First-principles data

- intermetallic TiTa2Mo (space group Immm): Ziman's formula (on r2SCAN's electron-phonon coupling, with PBEsol's spin-orbit correction) rise of the phonon-limited resistivity with temperature at 300 K in r2SCAN, with any correction for spin-orbit coupling 0.363 % per K
- barium manganese selenide (BaMnSe2) (space group Pnma): r2SCAN depth of absorption at 30.4 nm by TDDFT 75.7 nm, depth of absorption at 58.4 nm by TDDFT 10.1 nm, reflectance at 30.4 nm by TDDFT 0.30 %, reflectance at 58.4 nm by TDDFT 8.7 %
- scandium gallium nitride (ScGaN2) (space group Pmc21): r2SCAN formation energy -1.2 eV per atom
- tetragonal perovskite PbVO3, start: r²SCAN: DFT (r2SCAN) band gap of the r2SCAN run from which G0W0 starts 1.17 eV